Simulation summary

- TaMoCo5Pt (P4/mmm, #123): r2SCAN+rVV10 net magnetic moment μ 0.25 μ_B/atom
- Fe4ZnGa (C2/m, #12), FM configuration: DFT (r2SCAN) near-Fermi-level density of states (DOS, window half-width ≈ 0.4 eV) 0.354 states/eV per atom, spin polarization ratio near the Fermi energy -4.27 %, largest atomic spin magnetic moment 2.475 μB
- Co2Pt2Cu3 (R3m, #160): MACE-MPA-0 (machine-learned potential) bulk modulus 178 GPa
- Ta2NbAl5 (I4/mmm): optB88-vdW heat of formation -0.29 eV atom⁻¹
- ZnSe (R3m, #160): hybrid DFT (HSE06) calculated band gap Eg 2.36 eV; vs experimental value: ZnSe (zincblende, F-43m): band gap 2.82 eV (direct)
- Cd7BeS6Se2 (P3m1, #156), (11-20) in-plane biaxial strain of -2%: hybrid DFT (HSE06) calculated smallest valence-to-conduction band gap at the same k-point 1.736 eV, strain energy Es 5.586 meV atom⁻¹, ⟨σ∥⟩ (tension positive) -1.634 GPa
- Ga6NP4As (P3m1): PET-MAD-S 1.6 (machine-learned potential) volume per atom 19.1 Å3/atom
- La5Ge4 (C2/m, #12): HISS calculated band gap Eg 0.00 eV
- ScCuOSe (R-3m, #166), at the lattice parameters of ScCuOS: DFT (r2SCAN) mean NN distance 2.206 Å, ⟨dNN⟩ (Se site, 4-fold coordination) 2.381 Å
- UFe4Si4 (I4/m, #87): hybrid DFT (HSE06) (remark: not the ground state) calculated band gap Eg 0.00 eV
- CoNiSi (Pnma, #62), at 5 GPa: MACE-MPA-0 (machine-learned potential) volume per atom 10.4 Å3/atom
- FeNi5 (Cmmm, #65), +1.5% axial strain in the [001] direction: DFT (PBEsol) volume per atom 10.6 Å3/atom